Computed values

Crystal & Space group & Method & Remark & Result \\
\hline
RaCr(PO4)2 & C2/m & r2SCAN+U & - & 3d-projected electron count per Cr site in the occupied bands 3.9; occupied Cr 3d band center relative to the valence band maximum -3.30 eV; 3p-projected electron count per P site in the occupied bands 1.0; occupied P 3p band center relative to the valence band maximum -5.36 eV; 2p-projected electron count per O site in the occupied bands 5.0; occupied O 2p band center relative to the valence band maximum -3.19 eV \\
SrCa2F7 & C2/m & r2SCAN & - & single-crystal elastic constant C44 13.3 GPa; single-crystal elastic constant C55 43.2 GPa; single-crystal elastic constant C66 34.8 GPa; single-crystal elastic constant C15 -13.8 GPa; single-crystal elastic constant C25 1.8 GPa; single-crystal elastic constant C35 1.5 GPa \\
TmCoC & P42/mmc & r2SCAN & - & atomic volume 15 Å³ per atom \\
MnCu2K2Br6 & C2/m, #12 & HSE06 & - & maximum absolute local magnetic moment on Mn (atomic-sphere integration) 4.55 μ_B \\
Bi3BaSb & P-1, #2 & r2SCAN+rVV10 & - & 5p-projected electron count per Ba site in the occupied bands 6.0; normalized first moment of the occupied Ba 5p projected density of states about EF -14.10 eV; 6s-projected electron count per Bi site in the occupied bands 1.9; normalized first moment of the occupied Bi 6s projected density of states about EF -10.87 eV; 6p-projected electron count per Bi site in the occupied bands 3.3; normalized first moment of the occupied Bi 6p projected density of states about EF -2.59 eV \\
VMgBi2O6 & P21/c, #14 & HSE06 & - & calculated minimum direct band gap 2.75 eV; calculated band-gap energy (incl. SOC) 2.52 eV \\
CuN2F2 & C2/m, #12 & r2SCAN+rVV10 & - & calculated minimum direct band gap 1.64 eV \\
MgNiGa2 & Cmcm & r2SCAN & - & calculated electronic band gap 0.0 eV \\
LiAgPu2Se4 & P2/m & r2SCAN & - & minimum lithium–selenium bond distance d_min 2.88 Å; minimum plutonium–selenium bond distance d_min 2.90 Å; minimum silver–selenium bond distance d_min 2.91 Å \\
RuMg2Ca & Cmcm, #63 & r2SCAN & - & atomic volume 22 Å³ per atom \\
Sr8Mg2Ga & C2/m & r2SCAN & - & single-crystal elastic constant C46 2.9 GPa \\
Ga3Zn8Y3 & Immm, #71 & r2SCAN & - & R(450 nm) 54 %; R(550 nm) 59 %; R(633 nm) 61 %; R(650 nm) 62 % \\
SnGa4Zn3Sr2 & P-4m2, #115 & r2SCAN & - & 5s-projected electron count per Sn site in the occupied bands 1.3; normalized first moment of the occupied Sn 5s projected density of states about EF -8.00 eV; 5p-projected electron count per Sn site in the occupied bands 2.9; normalized first moment of the occupied Sn 5p projected density of states about EF -3.80 eV \\
LaNiRuGe2 & I-4m2 & r2SCAN & - & bulk modulus B0 118 GPa \\
NbSe2Br2 & P-1, #2 & r2SCAN+rVV10 shifted to the HSE06 gap & - & calculated energy difference ΔE (absorption onset minus band gap) 0.17 eV; direct-transition absorption onset at α = 10 × 10⁴ cm⁻¹ 3.17 eV; direct contribution to the absorption coefficient at 589 nm 1.5 per μm; η_max of an ideal 0.5 μm thick solar cell (direct transitions only) 19.2 % \\
CsSbSiS4 & P21/m & r2SCAN+rVV10 & - & 5p-projected electron count per Cs site in the occupied bands 6.0; occupied Cs 5p band center relative to the valence band maximum -7.70 eV; 5s-projected electron count per Sb site in the occupied bands 1.9; occupied Sb 5s band center relative to the valence band maximum -7.84 eV; 5p-projected electron count per Sb site in the occupied bands 2.3; 3p-projected electron count per Si site in the occupied bands 2.2 \\
Ir3AlBa2O12 & R-3m, #166 & r2SCAN & - & DOS at the Fermi level (SOC included) 0.19 per eV per atom \\
KLi2Ga2Ge2 & R-3m & r2SCAN & - & atomic volume 21 Å³ per atom \\
AgPt2Mg2Sc5 & P4/mbm, #127 & r2SCAN & - & Sc-3d N(EF) per eV per Sc atom 0.76; Pt-5d N(EF) per eV per Pt atom 0.068; Ag-4d N(EF) per eV per Ag atom 0.041 \\
URb6S6 & R-3, #148 & r2SCAN+rVV10 shifted to the HSE06 gap & - & n∞ 2.08; electronic part of the relative permittivity (εel) 4.33; real refractive index (589 nm) 2.26; long-wavelength Δn 0.028; birefringence at 589 nm 0.049; direct-transition absorption onset at α = 1 × 10⁴ cm⁻¹ 2.78 eV \\
RhZnNaF6 & P-31c, #163 & r2SCAN & - & average QTAIM charge of Na 0.92 e; average QTAIM charge of Zn 1.51 e; average QTAIM charge of Rh 1.66 e; average QTAIM charge of F -0.68 e \\
Zn5Cu2Ca & Immm, #71 & r2SCAN & - & 3d-projected electron count per Cu site in the occupied bands 9.8; normalized first moment of the occupied Cu 3d projected density of states about EF -3.34 eV; 3d-projected electron count per Zn site in the occupied bands 10; normalized first moment of the occupied Zn 3d projected density of states about EF -7.45 eV \\
SnBi & I-4m2 & r2SCAN+rVV10 & - & R(450 nm) 84 %; R(550 nm) 86 %; R(633 nm) 87 %; R(650 nm) 87 % \\
Ga9Pd2Ca3 & Immm, #71 & r2SCAN & metallic, and in good metals electrons carry most of the heat & bulk-to-shear modulus ratio 1.44; speed of sound (longitudinal) 4.90 km s⁻¹; shear wave velocity 2.94 km s⁻¹; average elastic wave velocity vm 3.25 km s⁻¹; Debye temp. 367 K; minimum lattice thermal conductivity 0.86 W/m·K \\